First-principles data

Calculations on an O atom (bonded to 1 In and 2 Ga at 1.86 to 2.12 Å) in amorphous InGaZnO4 with a low mass density of 4.75 g cm⁻³ (defect-free, melt-quenched sample 6) with LAK on r2SCAN geometries (remark: such values missed their lab check; a learned potential made the glass) yield an electric quadrupole coupling constant C_Q of the O-17 nucleus of 4.73 MHz.
With DFT-r2SCAN, we obtain for an O atom (bonded to 3 In and 1 Zn; 3.84 Å from the defect) at interstitial H (charge -1; as a hydroxyl; nearest metals Zn at 2.5 Å, Zn at 2.6 Å, In at 2.6 Å, In at 2.8 Å and Ga at 2.8 Å) in amorphous mixed oxide of indium, gallium and zinc in the atomic proportions 2:1:1 (remark: such values missed their lab check; a learned potential made the glass; metals trap two of the electrons, and in HSE06 such forms are almost never as stable as charge +1; includes a lasting rearrangement of the glass) an electric quadrupole coupling constant C_Q of the O-17 nucleus of -1.39 MHz and an EFG asymmetry parameter η of 0.31.